Simulation summary

1. mitrofanovite Pt3Te4 in R-3m, at 1 GPa: BLYP electronic density of states near the Fermi level (within about 0.2 eV) 0.336 states/eV per atom